At the DD-PBE0 on HSE06 geometries level, the S-vacancy pair (S_O–V_Ga) in beta-gallia (C2/m, no. 12) (defect charge 0, electron spin 1/2, Ga site with 4 Ga–O bonds averaging 1.84 Å and O site with 3 O–Ga bonds averaging 1.87 Å, symmetry approx. C1) (remark: a lower, rearranged state exists) shows a total gallium spin population of 0.03 electrons, a total oxygen spin population of 0.41 electrons and a total sulfur spin population of 0.56 electrons.
According to ωB97X-D3(BJ), the gas-phase reaction Mo(cyclo[CH2CHCHCHCHCHCH])(CO)2 + Si(NH2)(OSiH3)3 → MoH(NHSi(OSiH3)3)(cyclo[CH2CHCHCHCHCHCH])(CO)2 (second reactant: a molecular model of an amino group on oxide; surface modeled: silicon oxynitride) (remark: a species has a lower, rearranged form; the path may end in a higher isomer of the product) has a q_Hirshfeld(Mo) in the product of 0.40 e.
According to PBEsol ΔSCF on r2SCAN+rVV10 geometries, an Al atom (bonded to 3 N, and to O of the surface) of intact adsorbed Al(NEt2)3 on α-cristobalite SiO2(101) with 4.9 single silanols per nm² (coverage 0.61 per nm²) (remark: not checked against measurements; at best metastable, as a reacted form is lower) has a core-level Al 2p3/2 binding-energy shift (relative to Al bonded to 3 N in gaseous Al(NEt2)3) of 0.52 eV.
According to LAK with a full core hole on r2SCAN geometries, an O atom (neighbours Ga at 1.84 Å (which has 4 O), Ga at 1.90 Å (5 O), In at 2.11 Å (5 O); 2.9 Å from the defect) at an O vacancy (charge +2; the missing O was bonded to 2 Ga and 1 Zn; nearest metals Ga at 1.9 Å, Zn at 2.6 Å, Ga at 2.6 Å, Ga at 3.3 Å and Zn at 3.4 Å) in amorphous In-Ga-Zn-O (In:Ga:Zn = 1:3:2) (convolved with a 1 eV broadening function, energies calibrated on the observed peak of ZnO) (remark: such values missed their lab check; a learned potential made the glass) has a photon energy at which the O K-edge absorption cross section first reaches 0.25 Mb of 532.13 eV, an O K-edge XAS centroid (528–548 eV) of 538.60 eV, a location of the 1st of 5 maxima in the O K-edge absorption cross-section of 534.0 eV, a photon energy of O K-edge absorption peak 2 of 5 of 536.5 eV, a photon energy at the 3rd of 5 O K-edge absorption maxima of 539.8 eV and a X-ray absorption peak energy E_p (O K edge, 4th of 5 peaks) of 542.4 eV.
At the PBEsol ΔSCF on r2SCAN+rVV10 geometries level, a surface Ti atom (bonded to 5 O, and to S of the adsorbate; 0.7 Å below the adsorbate-free surface's top heavy atom) beside intact adsorbed H2S on clean anatase TiO2(101) surface (coverage = 0.86/nm2) (remark: its lab check passed, but had no case like this; less sure for a transition metal in a compound) shows a XPS chemical shift of Ti 2p3/2 from the substrate component of -0.06 eV.
According to binary-encounter-Bethe (BEB) theory on G0W0 levels//ωB97X-D3(BJ), gaseous SiH3(NSi2H6) (name: trisilylamine (TSA)) (remark: not checked against measurements) has a σ_ion (total, electron impact, 12 eV) of 0.236 Å², a σ_ion (total, electron impact, 15 eV) of 2.05 Å², a σ_ion (total, electron impact, 20 eV) of 5.93 Å², a σ_ion (total, electron impact, 30 eV) of 11.2 Å², a σ_ion (total, electron impact, 50 eV) of 14.6 Å² and a σ_ion (total, electron impact, 70 eV) of 14.9 Å².
At the r²SCAN level, an O atom (bonded to 4 Zn; 3.26 Å from the defect) at an O vacancy holding two H (charge +2; as one H on metal and a hydroxyl; the missing O was bonded to 4 Zn; nearest metals Zn at 1.9 Å, Zn at 2.0 Å, Zn at 2.4 Å, Zn at 2.7 Å and Zn at 3.5 Å) in amorphous Ga-Zn-O with Ga:Zn = 1:5 (remark: not checked against measurements; a learned potential made the glass; without the cell's charged background, about 0.2 eV higher per unit of positive charge; with the core hole its sign may differ) shows an initial-state O 1s core-level binding energy shift relative to the O average in the defect-free film of 0.11 eV and a defect-induced initial-state shift in the O 1s binding energy of the same atom of 0.06 eV.
At the r2SCAN + T-matrix and Boltzmann transport level, Re at the Si position (Re_Si) in 4H-carborundum (4H phase, 1×10²⁰ defects/cm³ on Si h sites, +1 charge state, spin moment 2 μ_B each, excluding scattering by free carriers) (remark: this method missed its lab check on dopants that give free carriers; the defect's scattering is probably a little low; leaves out scattering by the defect's spin or reorientation) shows a phonon thermal conductivity normal to the c-axis at 300 K of 141 W/mK and a lattice contribution to the thermal conductivity in the c direction at 300 K of 123 W/mK.
At the r2SCAN+rVV10 level, a free-standing ZrO2 slab (parent phase: monoclinic P21/c, orientation: (001), cation layers: 6) (2×1 lateral cell (54 Å²), no adsorbates, 1 substitutional Ti at Zr sites, dopants in the subsurface cation layer) (remark: not checked against measurements) shows an average bond-vector distortion on doping, cation layer 1 counted from the dopant side of 0.22 angstrom, an average bond-vector distortion on doping, cation layer 2 counted from the dopant side of 0.23 angstrom, an average bond-vector distortion on doping, cation layer 3 counted from the dopant side of 0.06 angstrom, an average bond-vector distortion on doping, cation layer 4 counted from the dopant side of 0.02 angstrom, an average bond-vector distortion on doping, cation layer 5 counted from the dopant side of 0.01 angstrom and an average bond-vector distortion on doping, cation layer 6 counted from the dopant side of 0.01 angstrom.
According to RPBE on rescaled r2SCAN geometries, an extra C atom in amorphous Ti35Si22N43 (in one cell, at the highest saddle of the easiest endless path, with nearby atoms Si 1.79, Si 1.94, Ti 1.94 Å away, without zero-point energy) (remark: not checked against measurements; for H in metallic glasses such barriers are mostly above the measured ones; a learned potential made the glass) has an E_P per atom, from diamond of 1.87 eV.
According to ωB97M-V/SMD//B3LYP-D4, HF2⁻-induced splitting of SiF3-OSiH3 (SiO2 model cluster) at its Si–O bond under aqueous conditions (6 extra explicit H2O, [etchant] = 1 M, associative alternative to the lowest pathway found) (remark: this method missed its lab check; rough, as a constrained structure stands in for a saddle) has a ΔG‡ at 25 °C (maximum rise in G from the reactants or any prior minimum) of 33.9 kJ mol⁻¹.
According to r2SCAN on r2SCAN+rVV10 geometries, one H2O molecule in SnO2 (amorphous) (at one cell's bottleneck, in a ring of 5 Sn and 5 O atoms, centred 0.96 Å from the nearest atom of the undisturbed glass, closest contact H to O 1.33 Å) (remark: not checked against measurements; a learned potential made the glass; bonds of the glass change; for the intact gas, which may also react with the glass; the barrier is only a lower bound for its path) has an E_a for permeation (highest transition state on the easiest route through the glass vs. the free gas) of 2.80 eV and an E_a for diffusion (highest transition state on the easiest route through the glass vs. the most stable site) of 3.22 eV.